Calculations on the elementary step cyclo[CH2CH2CH2CH2CH]_ads → cyclo[CH2CH2CH2CHCH]_ads + H_ads at the Si-terminated TaSi2(10-12) surface with rev-vdW-DF2 yield a C-H distance in the transition state (breaking bond) of 1.71 Å, a magnitude of the transition state's imaginary frequency (rigid slab) of 838 cm-1, a net Bader charge on the adsorbate in the transition state of -1.07 e and a zero-point correction to the forward barrier of -0.16 eV.

With r2SCAN-D4//ωB97X-D3(BJ), we obtain for the gas-phase ion-pair formation e⁻ + SiHMe2Cl → SiHMe2⁺ + Cl⁻ + e⁻ (remark: not checked against measurements) a thermochemical threshold energy at 0 K of 8.10 eV.

With DFT-HSE06, we obtain for an N atom (bonded to 1 N at 1.70 Å and 2 Si at 1.72 to 1.74 Å; 0.0 Å from the defect's centre; 1.1 Å into the amorphous Si3N4 from the interface) at an N dangling bond (backed by two Si) (charge +1; 1.1 Å into the amorphous Si3N4 from the interface) in a stack of SiO2 on Si3N4 (model 2) (remark: one small model of the interface) an intrinsic-atomic-orbital (IAO) charge of N (ground state) of -0.70 e.

With PBEsol + Boltzmann transport with a constant mean free path, we obtain for cubic HfB12 (space group Fm-3m) (relaxed using the r2SCAN functional) (remark: not checked against measurements) a transverse orbital magnetoresistance Δρ/ρ (averaged over three axes, with field times mean free path at 100 T nm) of 0.28 %, a transverse orbital magnetoresistance Δρ/ρ (averaged over three axes, with field times mean free path at 1000 T nm) of 12 %, a longitudinal orbital magnetoresistance Δρ/ρ (averaged over three axes, with field times mean free path at 100 T nm) of 0.13 % and a longitudinal orbital magnetoresistance Δρ/ρ (averaged over three axes, with field times mean free path at 1000 T nm) of 5.2 %.

Calculations on a gain peak (mostly the Si-H stretch of SiH bonded to four Si) in the infrared difference spectrum (after less before, reacting groups only, field normal to the surface, 20 cm-1 line width) of the step SiH4(g) → SiH3* + H* (at an adatom and the nearest rest atom (bare Si and bare Si)) on clean Si(111)-2×2 with adatoms (1.5 nm² supercell) with r2SCAN+rVV10 (remark: the product may have lower forms) yield a harmonic wavenumber of 2119 cm-1.

Calculations on the reaction MoO2Cl2 → MoO2Cl* + Cl* at a full inhibitor layer of ethanol (bound by EtOH → C2H5O* + ½ H2; 5.9 per nm²), less one molecule per cell, on bare Mo(110) surface (1.54 nm² surface unit cell) with optB88-vdW//r2SCAN+rVV10 (remark: not checked against measurements; the reference layer relaxed to a lower form) yield a reaction energy (from the separated reactants to the adsorbed products) of -3.91 eV.

With harmonic transition-state theory on optB88-vdW//rev-vdW-DF2, we obtain for the reaction CF2CCHCCF* → CCCHCCF2* + F* on Al-terminated θ-CuAl2(001) (remark: the same calculation in rev-vdW-DF2 missed its lab check on barriers; the saddle has no imaginary mode on a rigid slab; the saddle is mainly another motion than the bond's breaking) a log10 of the forward rate constant in s⁻¹ (200 °C) of 11.4, a log10 of the forward rate constant in s⁻¹ (300 °C) of 11.6, a log10 of the forward rate constant in s⁻¹ (400 °C) of 11.7, a log10 of the backward rate constant in s⁻¹ (300 °C, per site at unit coverages) of -6.3 and a log10 of the reaction probability per collision from the gas (300 °C) of 0.0.

Calculations on wurtzite AlN doped with 4.17% Yb on the cation sites (no applied stress, one SQS realization with cell contents Al46Yb2N48) with DFT-r2SCAN (remark: the same calculation in r2SCAN+rVV10 missed its lab check) yield an optical permittivity perpendicular to c of 4.29 and an optical permittivity along c of 4.47.

With scalar-relativistic Hartree-Fock, we obtain for an isolated Na⁰–Co⁰ atom pair (lowest state found, E(AB) − E(A) − E(B)) (remark: not checked against measurements) an interaction energy (1 Å apart) of 54.21 eV, an interaction energy (1.1 Å apart) of 35.24 eV, an interaction energy (1.2 Å apart) of 23.08 eV, an interaction energy (1.3 Å apart) of 15.59 eV, an interaction energy (1.4 Å apart) of 10.99 eV and an interaction energy (1.5 Å apart) of 8.105 eV.

Calculations on an O atom (bonded to 1 In and 3 Zn at 1.90 to 2.17 Å) in amorphous In-Zn-O with In:Zn = 1:3 (pristine structure from quench run 4) with LAK on r2SCAN geometries (remark: such values missed their lab check; a learned potential made the glass) yield a quadrupole coupling C_Q of ¹⁷O of -1.36 MHz.

With DD-r2SCAN, we obtain for Si on Al's site next to a vacancy of Al in α-Al2O3 (space group R-3c) (in its lowest form at each charge) (remark: the supercell may bias an open shell's anisotropy; not checked against measurements) a slope of the formation energy with tensile biaxial strain in the (001) plane (charge -1, Fermi level at the valence band top) of 16 meV/%, a slope of the formation energy with tensile strain under uniaxial stress along [100] (charge -1, Fermi level at the valence band top, minimum over orientations) of -6 meV/% and a slope of the formation energy with tensile strain under uniaxial stress along [100] (charge -1, Fermi level at the valence band top, maximum over orientations) of 15 meV/%.

Calculations on Al at the coincidence interface of Cu(111) with N-terminated WC-type TaN(0001) (most stable site, one solute atom per 0.66 nm², matched at 4:3 surface cells, rotated by 30°, TaN strained by -0.6% and -0.6%) with DFT-r2SCAN (remark: an idealized interface, with no sites tried inside the TaN) yield a shortest Al-N distance from the solute of 1.95 Å, a shortest Al-Cu distance from the solute of 2.53 Å, a Bader charge of the Al solute of 2.09 e, a Hirshfeld magnetic moment of the Al solute of 0.00 μB and a Voronoi volume of the Al solute of 10.7 Å³.

Calculations on substitutional Cu at a top-layer Al site of the Al-terminated γ-TiAl(110) surface (indexed on the four-atom unit cell) with RPBE on rescaled rev-vdW-DF2 geometries (remark: the same calculation in rev-vdW-DF2 missed its lab check on pure metals) yield a substitution energy (Cu taken from solid Cu, Al returned to solid Al) of 0.50 eV and a segregation energy (from the like site 5.5 Å deep, negative if this site is favored) of -0.18 eV.

Calculations on orthorhombic Ni5Al3 (space group Cmmm) with optB88-vdW//rev-vdW-DF2 yield an energy of formation of -0.57 eV/atom.

Calculations on Sn on Hf's site in monoclinic HfO2 (space group P21/c) (charge -1, spin 1/2, about C1 symmetry, nucleus: O with 3 Hf at 2.11 to 2.18 Å, 2.51 Å from the atom with the most spin) with DFT-HSE06 (remark: this charge is never the stable one) yield a principal ¹⁷O hyperfine value (smallest in size) of -30.1 MHz, a principal ¹⁷O hyperfine value (middle in size) of -30.2 MHz, a principal ¹⁷O hyperfine value (largest in size) of -49.2 MHz and a core-polarization part of the isotropic ¹⁷O hyperfine coupling of 4.58 MHz.

Calculations on the reaction CH3NH* → CH2NH* + H* on Ir(111) with r2SCAN+rVV10//rev-vdW-DF2 (remark: not checked against measurements) yield a reaction energy (each species adsorbed separately) of -0.39 eV.

Calculations on the W-vacancy pair (W_In–V_In) in monoclinic InGaZnO4 (space group P2/m) (Ga and Zn ordered in rows, charge +2, spin 1, on the In site with 6 O at a mean 2.19 Å and the In site with 6 O at a mean 2.19 Å, about C2 symmetry, nucleus: In with 6 O at 2.13 to 2.21 Å, 2.19 Å from the atom with the most spin) with DFT-HSE06 (remark: the isotropic part lacks core polarization) yield an isotropic ¹¹⁵In hyperfine coupling a of -103 MHz and an axial ¹¹⁵In hyperfine coupling b (A∥ = a + 2b) of 1.07 MHz.

With HSE06 ΔSCF on r2SCAN+rVV10 geometries, we obtain for a C atom (in C5HF6O2; bonded to H and 2 C, and to Ga of the surface) of reacted hexafluoroacetylacetone (enol) (split into C5HF6O2 (on Ga and O) and H (on O)) on β-Ga2O3 (010) surface without adsorbates (coverage 0.73 × 10¹⁴ cm⁻²) (remark: its lab check passed, but had no case like this; the surface is metastable, as it has a lower form; other products may be lower) a core-level C 1s binding energy (from the vacuum level of the adsorbate-free surface, calibrated to one measured line) of 290.50 eV.

With r2SCAN+rVV10, we obtain for polar orthorhombic (Pca21) HfO2 with Nb on 12.5% of the cation sites and N on 6.25% of the anion sites (no applied stress, one SQS realization with cell contents Hf28Nb4O60N4) (remark: not checked against measurements) a mean optical permittivity of 5.19.

With DFT-PBEsol, we obtain for vanadium diffusing interstitially in Ge-I (path: the lowest for long-range travel, charge +2) (remark: the same calculation in r2SCAN missed its lab check) a lowest principal value of the saddle's elastic dipole less the ground state's orientation average (positive if it expands the crystal) of 3.1 eV, a middle principal value of the saddle's elastic dipole less the ground state's orientation average (positive if it expands the crystal) of 3.1 eV and a highest principal value of the saddle's elastic dipole less the ground state's orientation average (positive if it expands the crystal) of 7.6 eV.

Calculations on one Nb atom on free-standing pristine monolayer InSe (where it lands) with r2SCAN+rVV10 yield a Bader charge of Nb of 1.29 e, a Hirshfeld moment of Nb of 0.85 μB, a net spin moment of 1 μB, a shortest Nb-Se distance of 2.54 Å and a shortest Nb-In distance of 2.68 Å.

With DFT-r2SCAN, we obtain for an O atom (bonded to 2 In and 2 Zn; 2.78 Å from the defect) at an O vacancy (charge 0; the missing O was bonded to 1 In and 3 Zn; nearest metals Zn at 1.5 Å, Zn at 1.6 Å, In at 2.0 Å, Zn at 3.1 Å and Ga at 3.6 Å) in amorphous oxide with a metal composition of In:Ga:Zn = 2:1:2 (remark: such values missed their lab check; a learned potential made the glass) a quadrupole coupling C_Q of ¹⁷O of -2.95 MHz and a field-gradient asymmetry η of 0.43.

Calculations on RuCp2 adsorbed on bare RuAl(110) (coverage 1.00 per nm², reacted: split into RuC10H9 (on Al and Ru) and H (on Ru), 2 Ru-C and 1 C-H bonds opened) with r2SCAN+rVV10 (remark: this method missed its lab check; other products may be lower) yield a reactive adsorption energy from the gas (negative if exothermic) of -2.52 eV.

With LDA on r2SCAN+rVV10 geometries, we obtain for a short-circuited thin-film capacitor of (001)-oriented P4mm PbZr0.5Ti0.5O3 contacted by the IrO2 planes of two SrIrO3(001) electrodes (17 cation planes thick, ending in PbO, ordered alloy, cubic perovskite SrIrO3 strained to fit the film, abrupt single-domain model) (remark: the same calculation in HSE06 missed its lab check; sensitive to spin) an electron barrier (interface that the polarization points away from) of 1.54 eV, an electron barrier (interface that the polarization points toward) of 0.44 eV, a hole barrier (interface that the polarization points away from) of 0.81 eV and a hole barrier (interface that the polarization points toward) of 1.91 eV.